gaseous GaF, name: gallium monofluoride by binary-encounter-Bethe (BEB) theory on G0W0 levels//ωB97X-D3(BJ) (remark: not checked against measurements) → total electron-impact ionization cross section at 100 eV 4.41 Å², total electron-impact ionization cross section at 200 eV 3.95 Å², total electron-impact ionization cross section at 500 eV 2.69 Å², total electron-impact ionization cross section at 1000 eV 1.77 Å²